Calculated properties

BeMnO$_{2}$ (beryllium manganese oxide) (#33) by r2SCAN+U -> volumetric mass density 4.17 g cm⁻³, signed distance to the hull of all other phases (positive above) 49 meV per atom
Zr-Ti-Mo-Fe compound ZrTi$_{3}$Mo$_{2}$Fe$_{12}$ (#189) by r2SCAN -> volumetric mass density 7.50 g cm⁻³, signed distance to the hull of all other phases (positive above) 80 meV per atom, E$_{coh}$ 4.90 eV per atom, DOS(E$_{F}$) 0.67 per eV per atom
CoMoN$_{2}$ (cobalt molybdenum nitride) (#194), spin polarization neglected by r2SCAN -> volumetric mass density 8.48 g cm⁻³, E$_{coh}$ 5.23 eV per atom, DOS(E$_{F}$) 0.483 per eV per atom
P$_{2}$O$_{5}$ (#15) by r2SCAN -> volumetric mass density 2.68 g cm⁻³, signed distance to the hull of all other phases (positive above) 41 meV per atom, E$_{coh}$ 5.05 eV per atom; vs lab value: P2O5 (phase not stated): cohesive energy = 3385.8 kJ/mol (atomization enthalpy from thermochemical formation enthalpies); P4O10 (H-form, R3c): density = 2.3 g/cm³
YBeZrN$_{3}$ (yttrium beryllium zirconium nitride) (#63), spin polarization neglected by r2SCAN -> volumetric mass density 5.48 g cm⁻³, E$_{coh}$ 6.31 eV per atom
Hg3Bi2P4 (F222) by r2SCAN+rVV10 -> volumetric mass density 8.08 g cm⁻³, signed distance to the hull of all other phases (positive above) 128 meV per atom, E$_{coh}$ 2.26 eV per atom, DOS(E$_{F}$) 0.15 per eV per atom
Zn$_{4}$Be$_{3}$Se$_{7}$ (zinc beryllium selenide) (#146) by r2SCAN+rVV10 -> volumetric mass density 4.99 g cm⁻³, signed distance to the hull of all other phases (positive above) 13 meV per atom, E$_{coh}$ 3.52 eV per atom
C49 HfSi$_{2}$ (#63), spin polarization neglected by r2SCAN -> volumetric mass density 8.02 g cm⁻³, E$_{coh}$ 5.79 eV per atom, DOS(E$_{F}$) 0.21 per eV per atom; vs lab value: HfSi2 (Cmcm): density = 8.02 g/cm³
Cu3Te4Cl4 (Fddd) by optB86b-vdW -> volumetric mass density 5.02 g cm⁻³, signed distance to the hull of all other phases (positive above) 4 meV per atom
Co3Al4 (R-3m) by r2SCAN -> volumetric mass density 5.32 g cm⁻³, signed distance to the hull of all other phases (positive above) 99 meV per atom, E$_{coh}$ 4.47 eV per atom, DOS(E$_{F}$) 0.66 per eV per atom
BaMgZrTe$_{4}$ (barium magnesium zirconium telluride) (#82) by r2SCAN+rVV10 -> volumetric mass density 4.75 g cm⁻³, signed distance to the hull of all other phases (positive above) 175 meV per atom, E$_{coh}$ 4.04 eV per atom
Hf$_{3}$Pt$_{4}$Sb$_{4}$ (hafnium platinum antimonide) (#121) by r2SCAN -> volumetric mass density 11.89 g cm⁻³, signed distance to the hull of all other phases (positive above) -127 meV per atom, E$_{coh}$ 5.70 eV per atom
Y2TiO5 (C2/m) by r2SCAN -> volumetric mass density 4.87 g cm⁻³, E$_{coh}$ 7.12 eV per atom
Li$_{2}$Cr$_{2}$[BO$_{2}$(OH)]$_{3}$(BO$_{3}$) (#1) by r2SCAN+U -> volumetric mass density 3.04 g cm⁻³, signed distance to the hull of all other phases (positive above) 118 meV per atom
Mg-Hf-Zn compound MgHfZn$_{2}$ (#139) by PBEsol -> volumetric mass density 8.14 g cm⁻³, DOS(E$_{F}$) 0.36 per eV per atom
PtSc$_{2}$S$_{4}$ (platinum scandium sulfide) (#2) by r2SCAN+rVV10 -> volumetric mass density 4.84 g cm⁻³, E$_{coh}$ 5.45 eV per atom